First-principles data

crystal; symmetry; case; theory; remark; result
ordered HgTe0.5S0.5; #115; -; DFT-PBEsol; -; mixing energy relative to HgTe and HgS in the F-43m structure 31.09 meV/atom
MoTaSe4; #187; neutral vacancy on the Se sublattice (next to 3 Ta), 24 atoms per supercell, pure elements as reference; PET-OMat-S (machine-learned potential); doubtful: it includes the strain energy of another functional's geometry; energy of formation 2.61 eV